Simulation summary

The band of the umbrella of CH3 bonded to N (mixed with the antisymmetric deformation of CH3 bonded to N; 6 modes per cell) at the reacting site after the step La-O-H* + Hf(NMe2)4 → La-O-Hf(NMe2)3* + HNMe2 (earlier: LaCp3 binds at O-H and loses Cp as CpH, then H2O replaces the grafted group's Cp with OH, releasing CpH (twice)) on α-cristobalite SiO2(101) surface with 4.9 single silanol groups per nm² (lateral cell size 1.6 nm²) was studied in r2SCAN+rVV10 (remark: not checked against measurements; other bonds also changed, which the equation doesn't show; the product may have lower forms), where its integrated IR absorption intensity per cell, polarised along the surface normal equals 2.0 km/mol.
The band of the rock of NH2 bonded to Si (3 modes per cell) at the reacting site before the step N-H* + Si(nPr)Cl3 → N-Si(nPr)Cl2* + HCl on NH2/NH-terminated β-Si3N4(0001) (6.0 NH2 nm⁻², 6.0 NH nm⁻²) (lateral cell size 1.5 nm²) was studied in rev-vdW-DF2 (remark: not checked against measurements), where its integrated IR absorption intensity per cell, polarised along the surface normal equals 2.7 km/mol.